Simulation summary

Compound; Symmetry; Theory; Energy of formation [eV per atom]
Ta3TiW2C3; P3m1; PET-OMat-S (machine-learned potential); -0.45
La2CdSi2; Immm; r2SCAN+rVV10; -0.62
NbTi2SiC4; P3m1; r2SCAN+SOC; -0.21
CoAlCu; I4mm; MACE-MPA-0 (machine-learned potential); -0.21